DFT results

Crystal  Symmetry  Functional  Volume [Å³ per atom]
ruthenium tantalum oxide (RuTa3O8)  Cmmm  PET-OMat-S (machine-learned potential)  11.8